Calculated properties

| formula | symmetry | system | theory | remark | shear strain (engineering) at peak stress [%] |
|---|---|---|---|---|---|
| TiB2 | P6/mmm | AlB2-type structure, in shear on (10-10) along [-12-10], other stresses relaxed | RPBE | not checked against measurements | 28 |